We ran PET-MAD-S 1.6 (machine-learned potential) on MgScAuPt (P4mm) and found that its Voigt–Reuss–Hill shear modulus is 35.46 GPa, its aggregate Young's modulus Y (VRH) is 94.18 GPa, its second-order elastic constant C11 is 121.7 GPa, its second-order elastic constant C12 is 81.34 GPa, its second-order elastic constant C13 is 76.73 GPa and its second-order elastic constant C33 is 110.9 GPa.